First-principles data

We ran PBEsol on TaNbC2 (P4/mmm) and found that its near-Fermi-level density of states (DOS, window half-width ≈ 0.2 eV) is 0.332 states/eV per atom, its mean Fermi velocity ⟨vF⟩ is 8.660 10⁵ m/s, its Hill-averaged shear modulus GH is 209.2 GPa, its VRH Young's modulus is 519.0 GPa, its c11 is 593.7 GPa and its c12 is 253.0 GPa.

We ran r2SCAN on HfAu2Zn (#225) and found that its near-Fermi-level density of states (DOS, window half-width ≈ 0.2 eV) is 0.386 states/eV per atom.

We ran r2SCAN on HfTaSi (Ima2) and found that its near-Fermi-level density of states (DOS, window half-width ≈ 0.2 eV) is 0.496 states/eV per atom.

We ran r2SCAN on RhMg (#221) (fixed RhAl cell) (remark: doubtful) and found that its near-Fermi-level density of states (DOS, window half-width ≈ 0.2 eV) is 0.415 states/eV per atom and its mean Fermi velocity ⟨vF⟩ is 8.344 10⁵ m/s.

When LiPt3 (#221) (fixed LiAu3 cell) is calculated with PBEsol, the near-Fermi-level density of states (DOS, window half-width ≈ 0.2 eV) is 0.731 states/eV per atom and the mean Fermi velocity ⟨vF⟩ is 4.350 10⁵ m/s.

We ran LDA on Nb2AlC MAX phase (P63/mmc) (+3.6% uniaxial strain along [0001], other dimensions held) and found that its near-Fermi-level density of states (DOS, window half-width ≈ 0.2 eV) is 0.416 states/eV per atom.

When L12 LuAl3 (#221) is calculated with PBE, the near-Fermi-level density of states (DOS, window half-width ≈ 0.2 eV) is 0.316 states/eV per atom and the mean Fermi velocity ⟨vF⟩ is 7.881 10⁵ m/s.

When ZrTiSi4 (#22) is calculated with optB88-vdW, the near-Fermi-level density of states (DOS, window half-width ≈ 0.2 eV) is 0.364 states/eV per atom.

We ran LDA (VWN) on TiAlCu2 (#99) and found that its near-Fermi-level density of states (DOS, window half-width ≈ 0.2 eV) is 0.633 states/eV per atom and its mean Fermi velocity ⟨vF⟩ is 3.749 10⁵ m/s.

When SnAs (I4mm) (on the lattice of SnP) is calculated with LDA (VWN), the near-Fermi-level density of states (DOS, window half-width ≈ 0.2 eV) is 0.244 states/eV per atom and the mean Fermi velocity ⟨vF⟩ is 14.33 10⁵ m/s.

We ran LDA on MoTiN2 (#160) (fixed HfTiN2 cell) and found that its near-Fermi-level density of states (DOS, window half-width ≈ 0.2 eV) is 0.594 states/eV per atom and its mean Fermi velocity ⟨vF⟩ is 3.113 10⁵ m/s.

When rock-salt YAs ((001) plane strained biaxially by -3%) is calculated with optB86b-vdW, the near-Fermi-level density of states (DOS, window half-width ≈ 0.2 eV) is 0.114 states/eV per atom, the strain-induced change in total energy is 32.37 meV/atom and the mean in-plane stress σ∥ (positive = tensile) is -7.684 GPa.